DFT results

1. ErTaIr6 (P4/mmm), (201) surface: r2SCAN workfunction 4.6 eV
2. Mg2Pd5P2 (P4/mmm), (102) surface: PBEsol workfunction 4.4 eV
3. Cr5B6 (Cmmm), (131) surface, no spin: PBEsol workfunction 5.1 eV
4. NbW9 (P2/m), (012) surface: r2SCAN workfunction 4.2 eV